First-principles data

- monoclinic zirconia, Ge incorporated on the Zr sublattice neighboring Hf incorporated on the Zr sublattice (Ge_Zr–Hf_Zr), charge +1, spin 1/2, about C1 symmetry, nucleus: O with 1 Hf at 2.13 Å and 2 Zr at 2.21 to 2.22 Å, with the most spin: DFT-HSE06 principal ¹⁷O hyperfine value (smallest in size) 68.1 MHz, principal ¹⁷O hyperfine value (middle in size) 68.9 MHz, principal ¹⁷O hyperfine value (largest in size) -288 MHz, core-polarization part of the isotropic ¹⁷O hyperfine coupling 102 MHz
- α-Al2O3 in R-3c, C on Al's site next to Ca on Al's site, charge -1, spin 1/2, about C1 symmetry, nucleus: O with 1 C at 1.34 Å, 2 Al at 1.89 to 2.10 Å and 1 Ca at 2.11 Å, 1.34 Å from the atom with the most spin: DFT-HSE06 principal ¹⁷O hyperfine value (smallest in size) -26.6 MHz, principal ¹⁷O hyperfine value (middle in size) -28.0 MHz, principal ¹⁷O hyperfine value (largest in size) -68.6 MHz, core-polarization part of the isotropic ¹⁷O hyperfine coupling 8.45 MHz
- ordered Hf0.5Zr0.5O2 in Pc, F incorporated on the O sublattice neighboring Y incorporated on the Hf sublattice (F_O–Y_Hf), polar orthorhombic phase, Hf and Zr in alternate (001) planes, charge +1, spin 1/2, on the O site with 2 Hf and 1 Zr at a mean 2.11 Å, about C1 symmetry, nucleus: O with 2 Zr at 2.05 to 2.35 Å, 1 Hf at 2.14 Å and 1 O at 2.35 Å, 2.35 Å from the atom with the most spin: DFT-HSE06 (remark: a lower, rearranged state exists) principal ¹⁷O hyperfine value (smallest in size) 10.6 MHz, principal ¹⁷O hyperfine value (middle in size) 11.7 MHz, principal ¹⁷O hyperfine value (largest in size) -142 MHz, core-polarization part of the isotropic ¹⁷O hyperfine coupling 44.0 MHz
- MgO in Fm-3m, Ga on Mg's site next to Ti on Mg's site, charge -1, spin 1, about C2v symmetry, nucleus: O with 5 Mg at 2.08 to 2.12 Å and 1 Ti at 2.28 Å, 2.28 Å from the atom with the most spin, mean of 2 alike: DFT-HSE06 principal ¹⁷O hyperfine value (smallest in size) -1.01 MHz, principal ¹⁷O hyperfine value (middle in size) 1.80 MHz, principal ¹⁷O hyperfine value (largest in size) 2.20 MHz, core-polarization part of the isotropic ¹⁷O hyperfine coupling 0.14 MHz
- monoclinic HfO2 in P21/c, Zr on Hf's site next to a vacancy of O, charge +1, spin 1/2, on the O site with 3 Hf at a mean 2.08 Å, about C1 symmetry, nucleus: O with 3 Hf at 2.06 to 2.10 Å, 3.62 Å from the atom with the most spin: DFT-HSE06 principal ¹⁷O hyperfine value (smallest in size) -7.04 MHz, principal ¹⁷O hyperfine value (middle in size) -7.24 MHz, principal ¹⁷O hyperfine value (largest in size) -16.0 MHz, core-polarization part of the isotropic ¹⁷O hyperfine coupling 2.17 MHz
- wurtzite AlN in P63mc, Li on Al's site next to O on N's site, charge +1, spin 1, about Cs symmetry, nucleus: O with 3 Al at 1.87 to 1.88 Å and 1 Li at 1.94 Å, part of the defect, 3.45 Å from the atom with the most spin: DFT-HSE06 principal ¹⁷O hyperfine value (smallest in size) -0.08 MHz, principal ¹⁷O hyperfine value (middle in size) 0.25 MHz, principal ¹⁷O hyperfine value (largest in size) 0.79 MHz, core-polarization part of the isotropic ¹⁷O hyperfine coupling 0.24 MHz
- rutile TiO2 in P42/mnm, Os on Ti's site, charge -1, spin 1/2, about C2h symmetry, nucleus: O with 2 Ti at 1.87 to 1.93 Å and 1 Os at 2.06 Å, 2.06 Å from the atom with the most spin, mean of 2 alike: DFT-HSE06 principal ¹⁷O hyperfine value (smallest in size) -0.35 MHz, principal ¹⁷O hyperfine value (middle in size) 0.83 MHz, principal ¹⁷O hyperfine value (largest in size) -1.47 MHz, core-polarization part of the isotropic ¹⁷O hyperfine coupling 0.19 MHz
- cubic yttrium oxide, Sn incorporated on the Y sublattice (Sn_Y), charge -2, spin 1/2, on the Y site with 6 O at a mean 2.28 Å, about C3 symmetry, nucleus: O with 4 Y at 2.26 to 2.32 Å, 4.64 Å from the atom with the most spin, mean of 3 alike: DFT-HSE06 (remark: this charge is never the stable one) principal ¹⁷O hyperfine value (smallest in size) -0.65 MHz, principal ¹⁷O hyperfine value (middle in size) -0.68 MHz, principal ¹⁷O hyperfine value (largest in size) -1.28 MHz, core-polarization part of the isotropic ¹⁷O hyperfine coupling 0.08 MHz
- β-gallium oxide in C2/m, Fe incorporated on the Ga sublattice neighboring Zn incorporated on the Ga sublattice (Fe_Ga–Zn_Ga), charge +2, spin 3, on the Ga site with 4 O at a mean 1.84 Å and the Ga site with 6 O at a mean 2.00 Å, about C1 symmetry, nucleus: O with 2 Ga at 1.90 to 2.03 Å and 1 Zn at 1.98 Å, 3.63 Å from the atom with the most spin: DFT-HSE06 (remark: the ground state is unsure) principal ¹⁷O hyperfine value (smallest in size) 4.64 MHz, principal ¹⁷O hyperfine value (middle in size) 4.76 MHz, principal ¹⁷O hyperfine value (largest in size) -47.8 MHz, core-polarization part of the isotropic ¹⁷O hyperfine coupling 15.0 MHz
- alpha-quartz germanium dioxide, Al incorporated on the Ge sublattice neighboring the H interstitial (Al_Ge–H_i), charge +1, spin 1/2, about C1 symmetry, nucleus: O with 1 Al at 1.69 Å and 1 Ge at 1.73 Å, 2.8 Å from the atom with the most spin: DFT-HSE06 (remark: HSE06, which gave the structure, may spread the hole too far) principal ¹⁷O hyperfine value (smallest in size) 5.57 MHz, principal ¹⁷O hyperfine value (middle in size) 5.77 MHz, principal ¹⁷O hyperfine value (largest in size) -18.6 MHz, core-polarization part of the isotropic ¹⁷O hyperfine coupling 6.73 MHz
- alpha-quartz SiO2 in P3221, N on O's site next to interstitial Li, charge -1, spin 1/2, about C1 symmetry, nucleus: O with 2 Si at 1.62 to 1.71 Å, 1.71 Å from the atom with the most spin: DFT-HSE06 (remark: this charge is never the stable one) principal ¹⁷O hyperfine value (smallest in size) -97.2 MHz, principal ¹⁷O hyperfine value (middle in size) -99.6 MHz, principal ¹⁷O hyperfine value (largest in size) -169 MHz, core-polarization part of the isotropic ¹⁷O hyperfine coupling 17.2 MHz
- A-type lanthanum oxide, Ge incorporated on the La sublattice neighboring the O self-interstitial (Ge_La–O_i), charge 0, spin 1/2, about C1 symmetry, nucleus: O with 1 Ge at 1.76 Å and 3 La at 2.55 to 3.11 Å, part of the defect, 2.19 Å from the atom with the most spin: DFT-HSE06 (remark: this charge is never the stable one) principal ¹⁷O hyperfine value (smallest in size) -3.89 MHz, principal ¹⁷O hyperfine value (middle in size) -4.10 MHz, principal ¹⁷O hyperfine value (largest in size) -199 MHz, core-polarization part of the isotropic ¹⁷O hyperfine coupling 55.8 MHz
- hafnon (hafnium silicate), Al incorporated on the Si sublattice neighboring P incorporated on the Si sublattice (Al_Si–P_Si), charge -1, spin 1/2, about C1 symmetry, nucleus: O with 1 P at 1.60 Å and 2 Hf at 2.20 to 2.33 Å, 1.6 Å from the atom with the most spin: DFT-HSE06 (remark: this charge is never the stable one) principal ¹⁷O hyperfine value (smallest in size) -17.4 MHz, principal ¹⁷O hyperfine value (middle in size) -17.8 MHz, principal ¹⁷O hyperfine value (largest in size) -31.4 MHz, core-polarization part of the isotropic ¹⁷O hyperfine coupling 2.88 MHz
- rutile SnO2 in P42/mnm, N on O's site next to N on O's site, charge +1, spin 1/2, about C1 symmetry, nucleus: O with 3 Sn at 2.04 to 2.10 Å, 2.68 Å from the atom with the most spin: DFT-HSE06 (remark: this charge is never the stable one) principal ¹⁷O hyperfine value (smallest in size) -9.17 MHz, principal ¹⁷O hyperfine value (middle in size) 11.3 MHz, principal ¹⁷O hyperfine value (largest in size) 12.6 MHz, core-polarization part of the isotropic ¹⁷O hyperfine coupling 5.37 MHz